Calculated properties

- Ba3Bi2TeO9 (P-3c1): r²SCAN static permittivity 33.9
- Cs2CdBr4 (P21/c): r2SCAN and r2SCAN+rVV10 (remark: has imaginary modes) static permittivity 6.5
- RbF·H2O (Pnma): r²SCAN static permittivity 5.6
- Ag2WSe4 (I-42m): r2SCAN and r2SCAN+rVV10 static permittivity 7.4